{"compound": "WMoTa₂S₃Se₅", "space_group": "No. 8", "method": "vdW-DF-C09", "remark": "doubtful: it includes the strain energy of another functional's geometry", "alloy formation enthalpy from the Cm parent compounds Ta₂Mo₂S₃Se₅ and Ta₂W₂S₃Se₅ [meV atom⁻¹]": 0.098}